DFT results

With r²SCAN, we obtain for BeCdGe2As4 in I-4 a directionally averaged hole effective mass (harmonic mean) of 0.130 m_e.

Calculations on K<sub>3</sub>Mg<sub>2</sub>F<sub>7</sub> in I4/mmm ((001) biaxial strain, ε = -3%) with r²SCAN yield a directionally averaged hole effective mass (harmonic mean) of 3.413 m_e, an E(ε) − E(0) of 13.29 meV/atom and a mean in-plane stress σ<sub>∥</sub> (positive = tensile) of -5.067 GPa.

Calculations on SnSi<sub>2</sub>O<sub>6</sub> in C222 ((001) biaxial strain, ε = +2.4%) with mBJ (remark: doubtful) yield a directionally averaged hole effective mass (harmonic mean) of 3.106 m_e.

With GGA-PBEsol, we obtain for SrCaFeN2 in C2/m (-0.75% uniaxial strain along [100]) a directionally averaged hole effective mass (harmonic mean) of 0.909 m_e, a largest local spin magnetic moment μ<sub>spin</sub> of 2.076 μB, an E(ε) − E(0) of 0.160 meV/atom and a uniaxial normal stress (compression negative) of -0.291 GPa.